Computed values

According to HSE06-D3(BJ)//r²SCAN+rVV10, the etch step (*Ge)GeF3 → *GeF + GeF2(g) (GeF2 leaving; once the site has reacted with 2 HF) on H-Ge(110) surface with each top Ge atom singly terminated (1.36 nm² cell) (remark: r2SCAN+rVV10 missed its lab check on desorption; may include the relief of strain in an etched pit) has a rxn energy (to sep. products) of 0.36 eV.